With r²SCAN, we obtain for the (10-10) surface of Rb2BaPb2UO9 [P-3m1] a surface energy per unit area of 0.80 J m⁻². With r²SCAN, we obtain for tetragonal MgTiNi2Bi2(110) surface [I-42d] (no spin) a surface energy per unit area of 1.21 J m⁻². With r2SCAN+U, we obtain for orthorhombic CrNbO4(101) surface [Pbcn] a surface energy per unit area of 1.39 J m⁻². With r²SCAN, we obtain for the (112) surface of CoZnInGa [P42nm] (no spin) a surface energy per unit area of 1.29 J m⁻². Calculations on the (001) surface of BiPt5Se3 [Pc] with r²SCAN yield a surface energy per unit area of 0.63 J m⁻². Calculations on trigonal Ta9WGa6C2(10-11) surface [P312] with r²SCAN yield a surface energy per unit area of 2.57 J m⁻². Calculations on orthorhombic BiTa3O10(001) surface [Pmm2] with r²SCAN (remark: may be polar) yield a surface energy per unit area of 0.71 J m⁻². Calculations on trigonal LiY6Al3S14(02-21) surface [P3] with r2SCAN+rVV10 yield a surface energy per unit area of 0.86 J m⁻².